First-principles data

* near-interface H interstitial in SiO$_{2}$/Ge(001), site in a-SiO$_{2}$ at 1.0 Å from interface no. 2, bound to 1 O in the +1 state and to 1 Ge in the -1 state: r2SCAN (remark: one site in one model; shallow levels aren't counted) stable charge across the gap of Ge 1 e